Calculated properties

| Crystal | Space group | Case | Functional | Atomic volume [A^3/atom] |
|---|---|---|---|---|
| ordered Mg₀.₂Hg₀.₈S₀.₄Se₀.₆ | R3m | (0001) plane strained biaxially by -2.25% | BEEF-vdW | 28.4 |
| Si₃CGe₂ | P-4m2 | - | PBEsol | 16.9 |